L21 MnNi2Ge
functional: DFT-PBEsol
D(E) averaged from about 0.2 eV below to about 0.2 eV above EF: 0.676 states/eV per atom
average vF: 3.986 10⁵ m/s
spin polarization near the Fermi level: -25.76 %
elastic constant C11: 186.3 GPa
elastic constant C12: 186.1 GPa
elastic constant C44: 90.13 GPa